Formula & Case & Method & Remark & Result \\
\hline
reaction Ni(CH2CHCH2)(Cp)* → Ni(cyclo[CCHCHCHCH])(CH2CHCH2)* + H* on Al-terminated NiAl(100) & - & harmonic transition-state theory on optB88-vdW//rev-vdW-DF2 & the same calculation in rev-vdW-DF2 missed its lab check on barriers; an adsorbate's ring lies on the surface, and has nearly left its metal & log10 of the site-normalized backward rate constant in s⁻¹ at unit coverages, 300 °C -0.8 \\
the reaction SiH2I2* → SiH2I* + I* on Si-terminated Mo3Si(110) precovered with 8.9 Cl per nm² & 1.35 nm² cell & harmonic transition-state theory on rev-vdW-DF2 & this method missed its lab check on clean surfaces' barriers; the layer rearranges into a higher form than its reference, and a lower one may exist & log10 of the site-normalized backward rate constant in s⁻¹ at unit coverages, 300 °C -0.1; log10 of the unblocked reaction probability per gas-surface encounter at 300 °C (no blocking by the layer) -27.3 \\
the reaction CH3CNC(CH)CH2* → CH2C(CH)N* + CH3C* on Al/Cu-terminated θ-CuAl2(101) & - & harmonic transition-state theory on RPBE//rev-vdW-DF2 & the surface itself rearranges; a lower minimum than the products' lies just after the saddle & log10 of the site-normalized backward rate constant in s⁻¹ at unit coverages, 300 °C -0.6 \\
Mo(C6H6)(ads) + O(ads) → Mo(ads) + cyclo[CH(O)CHCHCHCHCH](ads) on Mo(321) & - & harmonic transition-state theory on r²SCAN+rVV10//rev-vdW-DF2 & the same calculation in rev-vdW-DF2 missed its lab check on barriers; the barrier may be far too high, as the path may not begin at the reactant's lowest pose; the path's real top is probably higher; only an estimate, as no saddle converged & log10 of the site-normalized backward rate constant in s⁻¹ at unit coverages, 300 °C 5.2 \\
conversion of one adsorbed H2O2 to 2 adsorbed OH species on the iridium (111) surface precovered by CO at an areal density of 7.8 per nm² & 1.03 nm² cell & harmonic transition-state theory on RPBE//rev-vdW-DF2 & the layer rearranges into a higher form than its reference, and a lower one may exist & log10 of the site-normalized backward rate constant in s⁻¹ at unit coverages, 300 °C -5.1 \\
the reaction SiH3CH3* → SiH2CH3* + H* on Ni/Si-terminated NiSi(111) precovered with 1.3 iPr-amd per nm² & 1.54 nm² cell, iPr-amd: N,N'-diisopropylacetamidinate & harmonic transition-state theory on r²SCAN+rVV10//rev-vdW-DF2 & the same calculation in rev-vdW-DF2 missed its lab check on clean surfaces' barriers; only an estimate, as no saddle converged & log10 of the site-normalized backward rate constant in s⁻¹ at unit coverages, 300 °C 2.1; log10 of the unblocked reaction probability per gas-surface encounter at 300 °C (no blocking by the layer) -0.4 \\
Al(CH3)2* + RuCl2(CO)3* → Al(CH3)2Cl* + RuCl(CO)3* on Ru(0001) & - & harmonic transition-state theory on r²SCAN+rVV10//rev-vdW-DF2 & the same calculation in rev-vdW-DF2 missed its lab check on barriers; a ligand is bound by another atom than usual; only an estimate, as no saddle converged & log10 of the site-normalized backward rate constant in s⁻¹ at unit coverages, 300 °C 7.5 \\
the reaction Ru(chd)(CO)3* → Ru(cyclo[CH2CHCHCHCHCH])(CO)3* + H* on Al/Ru-terminated RuAl(110) & chd: 1,3-cyclohexadiene & harmonic transition-state theory on r²SCAN+rVV10//rev-vdW-DF2 & the same calculation in rev-vdW-DF2 missed its lab check on barriers; a ligand is bound by another atom than usual; the barrier may be far too high, as the path may not begin at the reactant's lowest pose; the slab's lower magnetic state isn't used & log10 of the site-normalized backward rate constant in s⁻¹ at unit coverages, 300 °C -7.0 \\